Calculated properties

r2SCAN run on Ti2InN MAX phase, (0001) in-plane biaxial strain of +3%, no out-of-plane cell relaxation finished: mean nearest-neighbour distance = 2.351 angstrom, minimum first-shell distance around Ti = 2.120 angstrom, longest Ti–neighbour distance in the first coordination sphere = 2.120 angstrom
r2SCAN run on Sc2AlSb (space group Cmcm), lattice fixed to that of Sc2SnSb finished: mean nearest-neighbour distance = 2.853 angstrom, Al-site bond length averaged over the 9 nearest neighbours = 2.955 angstrom
r2SCAN run on Cu8In2SnPbSb4 (space group Cmmm), on the lattice of Au8In2SnPbSb4 finished: mean nearest-neighbour distance = 2.803 angstrom, Cu-site bond length averaged over the 6 nearest neighbours = 2.861 angstrom
r2SCAN run on Ti3TaC3 (space group Cmcm), (010) in-plane biaxial strain of +1.6%, no out-of-plane cell relaxation finished: mean nearest-neighbour distance = 2.126 angstrom, minimum first-shell distance around Ta = 2.165 angstrom, longest Ta–neighbour distance in the first coordination sphere = 2.206 angstrom
r2SCAN run on AlNi (space group C2/m), (001) in-plane biaxial strain of +3%, no out-of-plane cell relaxation finished: mean nearest-neighbour distance = 2.431 angstrom, minimum first-shell distance around Ni = 2.411 angstrom, longest Ni–neighbour distance in the first coordination sphere = 2.863 angstrom
PBEsol run on Ag2CrO2 (space group P-3m1), 120° spiral magnetic order finished: mean nearest-neighbour distance = 2.061 angstrom
r2SCAN run on Zr8Cu2FeNi (space group P422), [001]–[110] shear strain: +1.8% finished: mean nearest-neighbour distance = 2.705 angstrom, minimum first-shell distance around Zr = 2.721 angstrom, longest Zr–neighbour distance in the first coordination sphere = 3.473 angstrom
r2SCAN run on LuInSe2 (space group R3m), lattice fixed to that of ScInSe2 finished: mean nearest-neighbour distance = 2.875 angstrom, Lu-site bond length averaged over the 6 nearest neighbours = 2.774 angstrom
PBEsol run on Rb2NaFeBr6 (space group Immm), spins up-up-down finished: mean nearest-neighbour distance = 2.808 angstrom
r2SCAN run on BaPtGe2 (space group R-3m), lattice fixed to that of BaNiGe2 finished: mean nearest-neighbour distance = 2.685 angstrom, Pt-site bond length averaged over the 6 nearest neighbours = 2.506 angstrom
rev-vdW-DF2 run on Sn4Se3Te (space group Pm), lattice fixed to that of Ge4Se3Te finished: mean nearest-neighbour distance = 2.762 angstrom, Sn-site bond length averaged over the 3 nearest neighbours = 2.807 angstrom
r2SCAN run on MoIrSi (space group Pnma), lattice fixed to that of MoCoSi finished: mean nearest-neighbour distance = 2.320 angstrom, Ir-site bond length averaged over the 4 nearest neighbours = 2.296 angstrom